{"formula": "iridium indium oxide (IrInO4)", "sg": "No. 109", "xc": "HSE06", "D(E) averaged from about 0.4 eV below to about 0.4 eV above E_F [states/eV per atom]": 0.218, "VRH shear modulus G [GPa]": 72.25, "Young's modulus (Voigt–Reuss–Hill average) [GPa]": 195.2, "single-crystal elastic constant C11 [GPa]": 411.7, "single-crystal elastic constant C12 [GPa]": 44.34, "single-crystal elastic constant C13 [GPa]": 166.4}
{"formula": "scandium nitride (Sc2N)", "sg": "No. 164", "xc": "r2SCAN", "volume per atom [Å^3/atom]": 16.2}
{"formula": "gallium sulfide (Ga2S3)", "sg": "No. 148", "measured": "Ga2S3 (Cc): band gap = 3.2 eV", "xc": "r2SCAN", "calculated band gap [eV]": 0.84}
{"formula": "Ta9Sn2Pb", "sg": "C2/m", "xc": "LDA", "calculated band gap [eV]": 0.00}
{"formula": "ZnGeSb", "sg": "P-3m1", "xc": "LDA", "D(E) averaged from about 0.2 eV below to about 0.2 eV above E_F [states/eV per atom]": 0.231}
{"formula": "Sn2Hg3Se4Te", "sg": "No. 160", "xc": "r2SCAN+rVV10", "volume per atom [Å^3/atom]": 25.4}
{"formula": "zirconium vanadium arsenide (ZrVAs)", "sg": "No. 139", "xc": "PBEsol", "heat of formation [eV atom⁻¹]": -0.92}
{"formula": "CdZnMgSe2Te", "sg": "No. 8", "xc": "r2SCAN+rVV10", "volume per atom [Å^3/atom]": 27.6}